DFT results

derived from diffusion Monte Carlo on cohesion (with LDA's fixed nodes) and from the RPA on formation and cohesion (on r2SCAN's orbitals) run on MgB₂C₆ in P2₁/c finished: RPA underestimation of the cohesive energy = 0.40 eV per atom